Computed values

According to r²SCAN, monoclinic barium metaniobate (BaNb₂O₆) [C2/m] (ε_[001] = -2.4%, uniaxial) has an energy relative to the unstrained cell of 3.955 meV/atom and a uniaxial stress, positive in tension of -3.477 GPa.

According to Hartree-Fock, MgCd4S2Se3 [R3m] (-1.5% uniaxial strain along [0001]) has an energy relative to the unstrained cell of 1.486 meV/atom and a uniaxial stress, positive in tension of -1.093 GPa.

According to rigid-ion Morse (force field), TiGeO4 [I-4m2] (+1% biaxial strain in the (001) plane) has an energy relative to the unstrained cell of 2.251 meV/atom and a mean in-plane stress, positive in tension of 3.316 GPa.

At the PBEsol level, rhombohedral Be1 Te4 Zn3 [R3m] (+2.25% [11̄00]/[0001] shear strain) shows an energy relative to the unstrained cell of 1.001 meV/atom and a shear stress of 0.542 GPa.

At the MACE-MPA-0 (machine-learned potential) level, tetragonal Cu1 Ga1 Te4 Zn2 [I4̄2m] (under biaxial strain of -0.8% in the (100) plane) shows an energy relative to the unstrained cell of 0.661 meV/atom and a mean in-plane stress, positive in tension of -0.459 GPa.

According to SevenNet-0 (machine-learned potential), orthorhombic Nb1 Ni2 [Cmcm] (under biaxial strain of +1.6% in the (001) plane) has an energy relative to the unstrained cell of 6.095 meV/atom and a mean in-plane stress, positive in tension of 4.508 GPa.

According to PBEsol, tetragonal Mg2 O3 Zn1 [I4/mmm] (ε_[001] = -0.8%, uniaxial) has an energy relative to the unstrained cell of 0.502 meV/atom and a uniaxial stress, positive in tension of -1.829 GPa.

At the LAK level, tetragonal ordered Ga₀.₇₅Al₀.₂₅P [P4̄m2] (under biaxial strain of -0.75% in the (001) plane) shows an energy relative to the unstrained cell of 1.355 meV/atom and a mean in-plane stress, positive in tension of -1.025 GPa.

According to r²SCAN, tetragonal Be1 Hg4 Se5 [I4̄] (under biaxial strain of -1% in the (001) plane) has an energy relative to the unstrained cell of 0.867 meV/atom and a mean in-plane stress, positive in tension of -0.527 GPa.

According to r²SCAN, tetragonal K2 Li2 Se1 Te1 [P4mm] (ε_[110] = -2.4%, uniaxial) has an energy relative to the unstrained cell of 2.162 meV/atom and a uniaxial stress, positive in tension of -1.082 GPa.

At the r²SCAN level, monoclinic Ag2 S4 Si1 Zn1 [Pc] (under biaxial strain of +1.5% in the (010) plane) shows an energy relative to the unstrained cell of 2.769 meV/atom and a mean in-plane stress, positive in tension of 1.413 GPa.

At the TM level, tetragonal Be1 Ge1 N2 [I4̄2d] (under biaxial strain of +0.8% in the (001) plane) shows an energy relative to the unstrained cell of 1.056 meV/atom and a mean in-plane stress, positive in tension of 2.362 GPa.